Calculated properties

Crystal, Symmetry, Case, Functional, Remark, Result, measured
Mg5Co2O7, C2/m, "double counting: following, kelvin: 600", "PBEsol+DMFT at 600 K, paramagnetic", -, gap of the paramagnet by DMFT 4.3 eV; paramagnet's largest lasting local moment along one axis by DMFT 2.9 μB; largest instantaneous local moment along one axis by DMFT 2.89 μB, -
sodium silver oxide NaAgO, "I4/mmm, No. 139", -, r2SCAN meta-GGA, -, formation energy -0.9 eV/atom, -
calcium thulium oxide CaTm2O4, "Pnma, No. 62", -, HSE06 hybrid DFT, 4f levels left out, calculated band gap 5.5 eV, -
orthorhombic LiInS2, -, -, GGA-PBE, -, density 3.29 g/cm³; energy above competing phases -90 meV/atom; cohesive energy 3.46 eV/atom, "density = 3.44 g/cm³ (single crystal, annealed, rose-coloured)"
potassium lead actinium oxide KPb2AcO6, "Pmn2_1, No. 31", -, r2SCAN meta-GGA, -, density 8.45 g/cm³; cohesive energy 4.52 eV/atom, -
BaFe3TiO7, P312, -, r2SCAN+U, -, largest atomic moment 3.67 μB; magnetisation 0.00 T; lead of parallel spins over the best other order -162.9 meV per magnetic atom, -
1T-PdSe2, -, -, r2SCAN meta-GGA, -, calculated band gap 0.0 eV, "PdSe2 (distorted pyrite-type orthorhombic, Pbca): band gap = 0.4 eV"
MnGa2O4, Imma, -, r2SCAN+U, -, volume 11 Å³/atom, -
copper nickel oxide CuNiO2, "I4_1/amd, No. 141", -, r2SCAN+U, -, largest atomic moment 1.65 μB; magnetisation 0.00 T; lead of parallel spins over the best other order -85 meV per magnetic atom, -
potassium gold sulfide KAu3S2, "P6_3mc, No. 186", -, HSEsol, -, magnetic moment 0.0 μB/atom, -
TiCoB, Pmma, -, r2SCAN meta-GGA, -, formation energy -0.7 eV/atom, -
silver copper iodide AgCuI2, "P-4m2, No. 115", -, r2SCAN+rVV10, -, magnetic moment 0.0 μB/atom, -